DFT results

Compound, Symmetry, Functional, Remark, Result
Fe2O(SO4)2·8H2O, #2, derived from the RPA on the spins' coupling (on r2SCAN+U's orbitals), -, energy gain of the best antiparallel spin arrangement over parallel alignment in the random phase approximation 184 meV per magnetic atom
CsBaYAl2V8Si14O46, #1, r2SCAN+U+rVV10, the magnetic order is undecided, magnetic moment per atom 0.05 Bohr magnetons per atom
Al4As2Se3, #7, r2SCAN+rVV10, -, magnetic moment per atom 0.00 Bohr magnetons per atom
MgNiAl5, #10, r2SCAN meta-GGA, -, volumetric mass density 3.20 g cm⁻³; formation energy with respect to competing phases 9 meV atom⁻¹; cohesive energy 3.71 eV per atom; density of states at the Fermi energy 0.30 per eV per atom